According to DFT-r2SCAN, silver at the magnesium position (site 1 of 3) in orthorhombic Mg3Zr2Ga3 in Pmmm (1 in every 12 substituted) has a substitution energy of -0.1 eV.
According to DFT-r2SCAN, the neutral magnesium vacancy (next to 6 Al, 1 Ba and 7 Mg) in monoclinic BaMg7Al5 in Cm (supercell size: 26 atoms) has a mean outward NN displacement Δr around the defect of -0.008 angstrom and a greatest distance moved by any host atom of 0.179 angstrom.
At the SevenNet-0 (machine-learned potential) level, SrLaCa2Au4Ga4 in C2/m shows a shear modulus (VRH average) of 15.97 GPa, a polycrystalline Young's modulus (Hill) of 43.70 GPa, a largest normal-mode wavenumber at the simulation cell's Brillouin-zone center of 163.5 1/cm, an energy of mixing ΔE_mix (reference states: SrCaAu2Ga2 and LaCaAu2Ga2, both in space group P-3m1) of 0.306 meV/atom, a Poisson's ratio (Hill) of 0.369 and a polycrystalline longitudinal elastic wave velocity vl of 3.079 km s⁻¹.
According to DFT-HSE06, a (110)-oriented tetragonal TiAu3Zn2 surface in P4/mmm (slab thickness = 10.8 Å) has a calculated bandgap of 0.0 eV.
At the PBEsol0 level, cobalt at the gallium position (site 1 of 2) in hexagonal Ga2S3 (1 in every 12 substituted) shows a calculated HOMO-LUMO gap of 1.942 eV, a total magnetic moment per cell of 4 Bohr magnetons and a maximum atom-resolved spin moment of 2.589 Bohr magnetons.
According to vdW-DF-C09, zinc at the aluminum position in monoclinic LaNiAl in P21/c (1 in every 8 substituted) (remark: doubtful: it includes the strain energy of another functional's geometry) has a substitution energy of 0.6 eV.
At the r2SCAN+rVV10 level, tetragonal TaVPt6 in P4/mmm shows a DOS near EF (about ±0.4 eV) of 0.522 states/eV per atom, a near-EF spin polarization of 60.97 % and a maximum atom-resolved spin moment of 2.055 Bohr magnetons.
At the AM05 level, orthorhombic Fe3Co3Ni2 in Fmmm (remark: doubtful: it includes the strain energy of another functional's geometry) shows an enthalpy of formation of 0.0 eV/atom.
According to DFT-PBEsol, hexagonal TaReSi in P-62m has an enthalpy of formation of -0.5 eV/atom.
At the HSEsol level, monoclinic KMnF3 in P21/m (remark: not the ground state) shows a net magnetic moment μ of 1.0 μB/atom.
At the DFT-r2SCAN level, the neutral magnesium vacancy (site 2 of 2) in rhombohedral Mg2ScSbO6 in R3 (supercell size: 40 atoms) shows a mean outward NN displacement Δr around the defect of 0.174 angstrom and a greatest distance moved by any host atom of 0.215 angstrom.
At the DFT-HSE06 level, chlorine at the oxygen position (site 3 of 3) in monoclinic Y2V2O7 in C2/m (1 in every 21 substituted) shows a calculated max. energy gap near EF of 1.553 eV, a calculated HOMO-LUMO gap of 1.160 eV, a total magnetic moment per cell of 7 Bohr magnetons and a maximum atom-resolved spin moment of 1.402 Bohr magnetons.
At the DFT-r2SCAN level, the neutral europium vacancy in monoclinic EuMoO4Cl in C2/m (28 atoms per supercell, pure elements as reference) shows a ΔEf of 12.4 eV.
At the SCAN+rVV10 level, tetragonal CoNiCu in P4mm shows a DOS near EF (about ±0.2 eV) of 0.769 states/eV per atom, a near-EF spin polarization of -61.22 % and a maximum atom-resolved spin moment of 1.918 Bohr magnetons.
According to PET-OMat-S (machine-learned potential), a neutral germanium-on-tellurium antisite defect (3-fold site) in triclinic SnGe4Se3Te2 in P1 (30 atoms per supercell, pure elements as reference) has a ΔEf of 1.2 eV.
According to HISS, a (010)-oriented monoclinic PbCdSn2Te4 surface in C2/m (slab thickness = 11.1 Å) has a valence band maximum below the vacuum level of 4.8 eV.
At the MS-PBEl level, a neutral H interstitial in KTlCl2 in R-3m (28-atom cell) shows a total magnetic moment per cell of 1 Bohr magnetons.
At the DFT-PBEsol level, the neutral copper vacancy in cubic Sc2IrCu in Fm-3m (supercell size: 32 atoms) shows a DOS near EF (about ±0.4 eV) of 0.612 states/eV per atom.
According to DFT-HSE06, the (110) surface of Fe3Co2Ni3 in P4mm (3.4 Å film) has a net magnetic moment μ of 2.1 μB/atom.
At the DFT-r2SCAN level, tetragonal perovskite PbVO3 (remark: doubtful) shows a unit cell dimension c of 4.768 angstrom. In experiments on it, a = 3.804, c = 4.677 Å (tetragonal perovskite, neutron powder diffraction).
According to HISS, the (11-20) surface of RuNi in P3m1 (6.6 Å film) (remark: doubtful: it includes the strain energy of another functional's geometry) has an E_surf of 3.0 J/m^2.
At the DFT-r2SCAN level, a (010)-oriented monoclinic CoCu4Al5 surface in C2/m (slab thickness = 4.0 Å) shows a work function of 4.6 eV.
According to DFT-HSE06, a (100)-oriented tetragonal Li2AgAsS4 surface in I-42m (slab thickness = 5.5 Å) has a calculated Eg^dir of 3.178 eV.
According to DFT-r2SCAN, silver at the palladium position (site 4 of 4) in tetragonal ZrMn2Pd9 in P4/mmm (1 in every 18 substituted) (remark: doubtful: it includes the strain energy of another functional's geometry) has a substitution energy of 0.5 eV.